DFT results

Within r2SCAN, Cl interstitial in low-density amorphous InGaZnO4 (5.24 g/cm³) (where at net charge -1 it sits as a chloride ion forming a 2.47 Å Cl–Zn bond plus 2.64 Å and 2.71 Å Cl–In bonds, electron chemical potential at the CBM, referred to (1/2)Cl2) (remark: a learned potential made the glass; not checked against measurements; one site in one model) is found to have a formation energy (charge -1) of -1.56 eV.